Computed values

When the (001) surface plane of triclinic V2Mo13 intermetallic (P-1) (thickness t = 12.7 Å) is calculated with r²SCAN+SOC, the work function is 3.75 eV.
When the (100) surface plane of tetragonal barium copper chromium arsenide (BaCuCrAs2) (I-4m2) (thickness t = 8.1 Å) is calculated with HISS, the electronic density of states near the Fermi level (within about 0.2 eV) is 0.183 states/eV per atom, the spin polarization P close to the Fermi level is 98.44 % and the largest atomic spin magnetic moment is 3.484 μB.
When a neutral Ge antisite on the Hg site (Ge_Hg) in rhombohedral HgGeF6 (R-3) (relative to the pure elements, supercell of 32 atoms) is calculated with r²SCAN-L (remark: doubtful: it includes the strain energy of another functional's geometry), the formation energy E_f is -1.30 eV.
We ran MS1 on a neutral Ti antisite on the Ru site (Ti_Ru) (next to 8 Ti) in tetragonal Ti2Ru3IrAl2 intermetallic (P4/mmm) (supercell size: 32 atoms) and found that its electronic density of states near the Fermi level (within about 0.4 eV) is 0.441 states/eV per atom.
We ran SevenNet-0+D3(BJ) (machine-learned potential) on P at the Ga position (P_Ga) in ZB GaAs (1 out of 16) and found that its substitution energy E_sub is 1.25 eV.
When monoclinic platinum vanadium selenide (PtV2Se6) (C2/m) is calculated with r²SCAN+D3(BJ), the lattice constant a is 13.03 angstrom, the lattice constant b is 3.494 angstrom, the lattice parameter c is 8.428 angstrom, the calculated density is 6.879 g/cm^3, the mean nearest-neighbour distance is 2.470 angstrom and the β (conventional cell) is 104.1 degrees.
We ran r2SCAN meta-GGA on orthorhombic SnCu2S2Se (Cmc2_1) and found that its atomic volume is 21.0 Å³/atom.
We ran r2SCAN meta-GGA on the (001) surface plane of orthorhombic LaZn2In intermetallic (Pmma) (thickness t = 23.0 Å) and found that its theoretical band-gap energy is 0.00 eV.
When the (100) surface plane of tetragonal strontium copper chromium arsenide (SrCuCrAs2) (I-4m2) (thickness t = 6.0 Å) is calculated with HSE06 hybrid DFT, the electronic density of states near the Fermi level (within about 0.2 eV) is 0.259 states/eV per atom, the spin polarization P close to the Fermi level is 81.96 % and the largest atomic spin magnetic moment is 3.499 μB.
We ran r2SCAN meta-GGA on the (110) surface plane of tetragonal Pd4Cu5 intermetallic (I4/mmm) (thickness t = 5.7 Å) and found that its γ_surf is 1.69 J/m2.
When the (110) surface plane of tetragonal Hf5Fe4Zn intermetallic (P4/mmm) (thickness t = 8.8 Å) is calculated with r2SCAN meta-GGA, the electronic density of states near the Fermi level (within about 0.2 eV) is 0.807 states/eV per atom.
We ran optB88-vdW on hexagonal TiWMo2Co12 intermetallic (P-6m2) and found that its electronic density of states near the Fermi level (within about 0.4 eV) is 0.957 states/eV per atom.